DFT results

We ran DFT (r2SCAN) on CaAl4As4 (calcium aluminum arsenide) [P-3m1] and found that its heat of formation is -0.70 eV atom⁻¹.